First-principles data

- wurtzite Al0.67Sc0.33N(0001) film sandwiched between two Mo(110) electrodes under short-circuit boundary conditions, 8 cation planes thick, ordered alloy with zigzag chains of the rarer cation, bcc Mo strained to fit the film, single domain, with Mg in place of all the outermost cations at its top interface, polarized away from the top interface, planes counted from the interface that the polarization points away from: r2SCAN+rVV10 (remark: not checked against measurements) average Bader charge of the cations in cation plane 7 2.24 e, average Bader charge of the cations in cation plane 8 2.06 e
- Si-O bond breaking by acid hydrolysis (H3O⁺, aqueous) in the Si(OH)F2-OSiH3 cluster model of SiO2, extra explicit waters: 2, etchant: 1 M, mechanism: associative: DLPNO-CCSD(T)/CBS//B3LYP-D4 plus ωB97M-V/SMD solvation (remark: this method missed its lab check; probably too high, as the hydronium must stay beside the bond) overall free-energy barrier ΔG‡ (25 °C, largest climb from the reactants or any earlier minimum) 84.0 kJ/mol, log10(k_Eyring/s⁻¹) per bond at 25 °C with 1 mol/L etchant -1.9
- gaseous Sc(tBu)Cl2, name: (tert-butyl)dichloroscandium: binary-encounter-Bethe (BEB) theory on Hartree-Fock orbitals with an ωB97M-V threshold (remark: not checked against measurements) electron-impact ionisation rate coefficient for Maxwellian electrons at kT = 2 eV 5e-16 m³/s, electron-impact ionisation rate coefficient for Maxwellian electrons at kT = 3 eV 3.9e-15 m³/s, electron-impact ionisation rate coefficient for Maxwellian electrons at kT = 5 eV 2.6e-14 m³/s, electron-impact ionisation rate coefficient for Maxwellian electrons at kT = 10 eV 1.4e-13 m³/s
- periclase (MgO), Sc atom occupying a Mg lattice site, spin-polarized, total moment 0 μB at charge state +1 and 1 μB at charge state 0: HISS (remark: such values missed their lab check) emission linewidth at 0 K for hole capture by the 0 charge state 0.77 eV
- amorphous Ga2O3, Ga atom (with a share of the trapped electrons; neighbours O at 1.87, 1.94 and 1.98 Å; nearest metal Ga at 2.43 Å; 1.41 Å from the defect) at an O vacancy (charge 0; the missing O was bonded to 3 Ga; nearest metals Ga at 1.4 Å, Ga at 1.6 Å, Ga at 2.3 Å, Ga at 3.1 Å and Ga at 3.6 Å): LAK ΔSCF on r2SCAN geometries (remark: not checked against measurements; a learned potential made the glass) XPS chemical shift ΔE_b of the Ga 2p level relative to its mean in the defect-free film -0.04 eV
- diamond cubic Si, substitutional Au impurity next to a substitutional Ga impurity, lowest-energy structure taken separately for each charge: r²SCAN (remark: the spin is unsure) E(0/-) - E_VBM 0.51 eV, dε(0/-1)/dP, referenced to the VBM -3 meV/GPa, pressure coefficient of the energy separation from the (0/-1) level up to the CBM -15 meV/GPa
- Li-Ti co-doped wurtzite GaN with 8.33% Li and 16.7% Ti on the cation sites, no applied stress, one SQS realization with cell contents Ga36Ti8Li4N48: r2SCAN+rVV10 unit-cell volume per cation site 22.91 Å³, c/a lattice parameter ratio 1.606, ⟨u⟩ 0.3795
- a-InGaZnO (In:Ga:Zn = 3:2:1), O atom (bonded to 4 In; 2.68 Å from the defect) at an O vacancy with one H 2.8 Å away (charge -1; as H on metal; the missing O was bonded to 4 In; the metals nearest to the vacant site are In at 1.7 Å, In at 2.0 Å, In at 2.2 Å, In at 2.4 Å and Ga at 3.4 Å): LAK on r2SCAN geometries (remark: such values missed their lab check; a learned potential made the glass; it may ionize in a larger cell; metals trap two of the electrons, and in HSE06 such forms are almost never as stable as charge +1) ¹⁷O QCC (C_Q) 2.55 MHz
- α-quartz GeO2 (#152), Al atom occupying a Ge lattice site next to a N atom occupying an O lattice site, charge +1, spin 1/2, about C1 symmetry, nucleus: N with 1 O at 1.33 Å, 1 Ge at 1.92 Å and 1 Al at 1.94 Å, part of the defect and with the most spin: PBEsol on HSE06 geometries a_iso(¹⁴N) 25.5 MHz, ¹⁴N dipolar HFCC A_dip (A∥ = A_iso + 2A_dip) 31.7 MHz, ¹⁴N NQCC 4.67 MHz, Voronoi spin population of the atom 0.614 electrons
- substitutional defect Bi_Mo in an unsupported 2H-MoTe2 sheet one monolayer thick: HSE06 (remark: the spin is unsure; may be a broken-symmetry spin state; such sites, shapes and spins missed their lab check) net spin polarization N_↑ − N_↓ in the -1 charge state 0.0 μB
- InGaZnO4 with an amorphous structure, metal atom (of those within 4 Å) whose 1s level changes most at interstitial H (charge +1): r²SCAN (remark: such values missed their lab check; a learned potential made the glass; some sites include a lasting rearrangement of the glass) site-averaged magnitude of the ⁷¹Ga NMR quadrupolar coupling C_Q (26 such Ga sites) 17.2 MHz, smallest absolute ⁷¹Ga NQCC (C_Q) across 26 sites where that atom is Ga 9.2 MHz, ⁷¹Ga QCC magnitude (C_Q), max. of 26 sites where the metal is Ga 30.4 MHz, 1σ dispersion of the absolute quadrupole coupling constant C_Q of gallium-71 over 26 sites occupied by gallium 5.2 MHz, mean ⁷¹Ga quadrupolar coupling strength C_Q (magnitude) over 18 sites bonded to 4 O 17.3 MHz
- [Pt(C2H8N2)(OH)4](aq), octahedral, singlet, ligand bound by 2 amine N; ligand, in any protonation state: ethylenediamine: ωB97M-V/SMD//B3LYP-D4 with 12 explicit outer waters intrinsic atomic orbital charge summed over the explicit outer waters -0.42 e